First-principles data

| Crystal | Symmetry | System | Functional | Remark | Result |
|---|---|---|---|---|---|
| AlBNP | #156 | [11-20] axis strained uniaxially by +1% | PBE | - | hole eff. mass (directional harmonic avg.) 0.395 m₀; E(ε) − E(0) 1.164 meV per atom; uniaxial stress σ (positive in tension) 3.286 GPa |
| rock-salt ScAs | Fm-3m | -1.2% biaxial strain in the (001) plane | PBEsol | - | ρλ figure of merit for c-axis transport 36.37 10⁻¹⁶ Ω m²; E(ε) − E(0) 4.410 meV per atom; mean in-plane stress σ_∥ (positive = tensile) -3.057 GPa |
| Al3NAs2 | I-4m2 | - | PET-OMAD-S (machine-learned potential) | - | mean atomic volume 18 Å³ per atom |
| Zr2CN | #123 | - | PET-OMat-S (machine-learned potential) | - | mean atomic volume 13 Å³ per atom |
| Mo3Ti | #123 | - | PBEsol | doubtful: the k-mesh, or the interpolation on it, may be too coarse | total EPC strength λ 0.372 |
| InSc2N3 | #139 | - | PBEsol on HSE06 bands + SOC | - | hole mobility along the stress direction at 300 K 2.332 cm²/Vs |
| NbHfN | #156 | - | PBEsol | - | elastic stiffness constant C13 127.2 GPa; elastic stiffness constant C33 429.0 GPa; elastic stiffness constant C44 108.6 GPa; Drude plasma energy ħω_p averaged over directions 2.615 eV; in-plane Drude plasma frequency 2.444 eV; c-axis Drude plasma frequency 2.925 eV |
| AlBAs2 | #115 | same cell size and shape as GaBAs2 | PBE | - | calculated direct gap E_g,dir 0.660 eV |